Computed values

| crystal | case | functional | remark | result |
|---|---|---|---|---|
| Ta-terminated rock-salt TaN(111) barrier layer of 15 atomic planes between bcc Mo(110) leads | listed from the bottom up, matched at 6:5:6 surface cells, strained by up to 0.9%, each crystal's close-packed rows turned from the last one's by 19° then 19° | PBEsol + Landauer transport | the same calculation in r2SCAN missed its lab check on sharp joins of pure metals; an idealized interface; a layer is distorted or partly rebuilt | specific resistance 2.72 fΩ m²; mean electron reflection probability 76.9 %; Landauer conductance per area 0.2825 ×10¹⁵ S/m² |
| MnP-type NiSi(010) / 4 atomic planes of hcp Ti(0001) / bcc W(110) junction | listed from the bottom up, matched at 3:12:13 surface cells, strained by up to 2.9%, each crystal's close-packed rows turned from the last one's by 13° then 0° | LDA + Landauer transport | the same calculation in r2SCAN missed its lab check on sharp joins of pure metals; an idealized interface; its magnetic state is unsure | specific resistance 4.14 fΩ m²; mean electron reflection probability (incident from the lower NiSi) 70.1 %; mean electron reflection probability (incident from the upper W) 81.1 %; Landauer conductance per area 0.1827 ×10¹⁵ S/m² |
| asymmetric 48.9° grain boundary (1 -4 0)/(-10 -2 7) (Σ51) in CsCl-type RuAl | - | LAK + Landauer transport | the same calculation in r2SCAN missed its lab check on pure metals' clean boundaries; without spin, though a magnetic state lies lower | specific resistance 1.86 fΩ m²; mean electron reflection probability (incident from the (1 -4 0) grain) 70.2 %; mean electron reflection probability (incident from the (-10 -2 7) grain) 71.9 %; Landauer conductance per area 0.3819 ×10¹⁵ S/m² |
| (21-32) twin-matrix interface in HCP rhenium | - | LAK + Landauer transport | the same calculation in r2SCAN missed its lab check | specific resistance 1.40 fΩ m²; mean electron reflection probability 60.5 %; Landauer conductance per area 0.4320 ×10¹⁵ S/m² |
| Σ41 (540)[001] symmetric tilt grain boundary in fcc Ir | - | r2SCAN + Landauer transport | this method missed its lab check; may not be converged | specific resistance 0.311 fΩ m²; mean electron reflection probability 38.6 %; Landauer conductance per area 1.243 ×10¹⁵ S/m² |
| Al substituting for Sc at the asymmetric 35.4° grain boundary (1 -4 1)/(-11 -4 5) (Σ27) in L12 Al3Sc | lowest arrangement found, 1.88 antisite atoms per nm² | LAK + Landauer transport | the same calculation in r2SCAN missed its lab check on pure metals' clean boundaries | specific resistance 1.72 fΩ m²; mean electron reflection probability (incident from the (1 -4 1) grain) 50.1 %; mean electron reflection probability (incident from the (-11 -4 5) grain) 48.9 %; Landauer conductance per area 0.2878 ×10¹⁵ S/m² |
| Σ25 (534)[11-2] symmetric tilt grain boundary in CsCl-type IrAl | - | r2SCAN + Landauer transport | this method missed its lab check on pure metals' clean boundaries; may not be converged | specific resistance 8.91 fΩ m²; mean electron reflection probability 73.4 %; Landauer conductance per area 0.08239 ×10¹⁵ S/m² |
| hcp Os bicrystal boundary of symmetric tilt type, GB plane (11-25), tilt axis [1-100] | - | r2SCAN + Landauer transport | this method missed its lab check; may not be converged | specific resistance 0.883 fΩ m²; mean electron reflection probability 56.7 %; Landauer conductance per area 0.6421 ×10¹⁵ S/m² |